1. Cu2CdO4 [I41/a], (110) surface: G0W0@r²SCAN, with the vacuum from r²SCAN G0W0 ionization potential 7.12 eV, depth of the G0W0 quasiparticle conduction band edge below the vacuum level 5.70 eV